DFT results

Cs₂SrMnBr₆ (Fm3̄m) by LDA+U+SOC => magnetic moment 0.50 μB/atom
HfFe₅ (F4̄3m), 2.5 GPa by PBEsol => magnetic moment 1.64 μB/atom